Task: estimate the harmonic transition-state theory on r2SCAN+rVV10//rev-vdW-DF2 result for the reaction Co(iPr-dad)2* → Co(iPr-dad)* + iPr-dad* on Si-terminated CoSi2(111) (iPr-dad: 1,4-diisopropyl-1,4-diazabutadiene) (remark: the same calculation in rev-vdW-DF2 missed its lab check on barriers; DFT didn't follow the whole path).
Answer: log₁₀ of the forward rate constant kf (s⁻¹) at 200 °C 10.3, log₁₀ of the forward rate constant kf (s⁻¹) at 300 °C 10.9, log₁₀ of the forward rate constant kf (s⁻¹) at 400 °C 11.3, log10(k_rev/s⁻¹) at 300 °C, per site at unit coverages -19.4 and log10 of the reactive sticking coefficient at 300 °C 0.0

Q: What does HSE06 ΔSCF on r2SCAN+rVV10 geometries give for a Cl atom (bonded to Mo; one of 2 alike) of intact adsorbed MoO2Cl2 on dimerized Si(100) (2×1) fully covered by NH₂/H pairs, one per dimer, with the NH₂ groups in line along one side of the row (adsorbed at a surface density of 0.85 × 10¹⁴ per cm²) (remark: its lab check passed, but had no case like this; at best metastable, as a reacted form is lower)?
A: The Cl 2p3/2 BE (vs. E_vac of the adsorbate-free surface, one-point calibration to experiment) is 202.57 eV.

Q: What does RPBE give for NH₃(ads) on clean Ti(0001) (molecular adsorbate, areal density 0.84 nm⁻²) (remark: the same calculation in r2SCAN+rVV10 missed its lab check; the slab's magnetism is unchecked)?
A: The binding energy to the surface (negative if bound) is -0.66 eV.

Q: What does transition-state theory on PBEsol give for a single Ru adatom at an A step (with a square microfacet), with Bi in every third site of its edge, of Ru(0001) (remark: the same calculation in r2SCAN+rVV10 missed its lab check on barriers; the adatom is metastable, as it's lower once it enters or rearranges the surface; functionals disagree on its spin; the added element's arrangement is assumed)?
A: The per-path rate constant for adatom hopping on the terrace at 25 °C is 0.78 s⁻¹, the per-path rate constant for adatom hopping on the terrace at 100 °C is 260 s⁻¹, the per-path rate constant for adatom hopping on the terrace at 250 °C is 200000 s⁻¹ and the per-path rate constant for adatom hopping on the terrace at 400 °C is 8.1e+06 s⁻¹.

Q: What does LAK on r2SCAN geometries give for an O atom (bonded to 1 Ga and 2 Zn; 1.65 Å from the defect) at interstitial H (charge +1; as a hydroxyl; nearest metals Zn at 2.4 Å, Zn at 2.4 Å, In at 2.6 Å, Zn at 2.8 Å and Zn at 2.9 Å) in In-Ga-Zn oxide (amorphous, 3:1:1 metal atomic ratio) (remark: such values missed their lab check; a learned potential made the glass)?
A: The ¹⁷O quadrupolar coupling constant C_Q is -3.53 MHz.

Task: estimate the optB88-vdW//rev-vdW-DF2 result for the reaction Hf(N(CH3)2)2* + H* → Hf(N(CH3)2)* + HN(CH3)2* on Si-terminated HfSi(210) (axes b < c < a) (remark: this method puts whole depositions too far uphill).
Answer: reaction energy E_rxn, non-interacting separate adsorbates 0.67 eV

Q: What does r²SCAN give for an O atom (bonded to 3 In and 1 Zn; 2.85 Å from the defect) at an O vacancy (charge 0; the missing O was bonded to 2 In and 2 Zn; nearest metals In at 2.1 Å, In at 2.1 Å, Zn at 2.5 Å, Zn at 2.6 Å and Ga at 3.7 Å) in a-InGaZnO₄ at a low density of 5.24 g/cm³ (remark: such values missed their lab check; a learned potential made the glass; includes a lasting rearrangement of the glass)?
A: The ¹⁷O quadrupolar coupling constant C_Q is -2.08 MHz and the quadrupole asymmetry parameter η is 0.75.

Task: estimate the ωB97M-V//ωB97X-D3(BJ) result for NO⁻ formation from Fe(CO)(NO)₂ by gas-phase DEA with loss of neutral Fe(CO)(NO) (remark: not checked against measurements; spin-contaminated).
Answer: thermochemical onset at 0 K 1.72 eV

Task: estimate the transition-state theory on optB88-vdW//r2SCAN+rVV10 result for the reaction Ru(EtCp)2 → C14H17Ru* + H* (by C-H scission, and then H2O leaves to the gas; Ru(EtCp)2 = bis(ethylcyclopentadienyl)ruthenium) at a full inhibitor layer of bis(dimethylamino)dimethylsilane (bound by SiMe2(NMe2)2 + H* → SiC4H12N* + C2H7N; 1.4 per nm²) on Cu native-oxide surrogate, Cu₂O(100) with 5.6 bridging OH per square nanometer (in-plane cell area 1.43 nm², pressure of the gas 10 Pa) (remark: not checked against measurements; with estimated vibrations).
Answer: log10 of the net rate per site in s⁻¹ at 150 °C, ignoring competing reactions -9.2, log10 of the net rate per site in s⁻¹ at 250 °C, ignoring competing reactions -7.2 and log10 of the net rate per site in s⁻¹ at 350 °C, ignoring competing reactions -6.1

Task: estimate the ωB97M-V//ωB97X-D3(BJ) result for the gas-phase ion-pair formation e⁻ + Mo(CNMe) → Mo⁺ + CNMe⁻ (as loosely held pieces) + e⁻ (CNMe: methyl isocyanide) (remark: not checked against measurements; a ground state's spin is unsure).
Answer: thermochemical onset at 0 K 7.62 eV

Q: What does ωB97M-V//ωB97X-D3(BJ) give for gaseous TaCl5(AsH3) (name: (arsine)pentachlorotantalum)?
A: The anion relaxation energy (E_relaxed − E_neutral geometry) is -0.37 eV.

Q: What does B2GP-PLYP-D3(BJ)//ωB97X-D3(BJ) give for the gas-phase dissociative electron attachment e⁻ + SnMe(OH)3 → Sn(OH)3⁻ + CH3 (remark: not checked against measurements)?
A: The thermochemical onset at 0 K is -0.14 eV.